Computed values

[r2SCAN+U+rVV10 shifted to the HSE06 gap] triclinic Ni(NO3)2·6H2O in P-1, no. 2: onset of direct absorption at 1 per μm = 5.70 eV, computed onset above band gap = 0.68 eV, onset of direct absorption at 10 per μm = 6.40 eV, direct absorption at 589 nm = 0.00 per μm, efficiency of an ideal solar cell 0.5 μm thick by direct absorption = 0.0 %
[r²SCAN] La2Cu4AgSn3 in P-4m2: mean interband ε2 from 800 to 2500 nm = 31